Computed values

Compound; Symmetry; Theory; Mean distance from the As site to its 2 nearest neighbours [Å]
AlB4N3As2; Cm; PBEsol; 2.145
Cs3KAg2As2; Pm; PBE; 2.564